hexagonal gallium mononitride, Fe–Be complex (Fe_{Ga}–Be_{i}), charge +2, spin 5/2, about Cs symmetry, nucleus: N with 1 Fe at 1.95 Å and 3 Ga at 1.95 to 1.96 Å, 1.95 Å from the atom with the most spin, mean of 2 alike by DD-PBE0 on HSE06 geometries → ¹⁴N Fermi contact hyperfine constant 4.73 MHz, ¹⁴N anisotropic hyperfine constant b (A∥ = a + 2b) 1.06 MHz, e²Qq/h (¹⁴N) -0.56 MHz, net spin within the atom's Voronoi cell 0.192 electrons
2H-aluminium nitride, Hf on the Al site (Hf_{Al}), charge 0, spin 1/2, about Cs symmetry, nucleus: N with 3 Al at 1.87 to 1.90 Å and 1 Hf at 2.12 Å, 2.12 Å from the atom with the most spin by r²SCAN on HSE06 geometries (remark: in a test radical the isotropic part was over 25% off the all-electron value) → ¹⁴N Fermi contact hyperfine constant 16.9 MHz, ¹⁴N anisotropic hyperfine constant b (A∥ = a + 2b) 1.44 MHz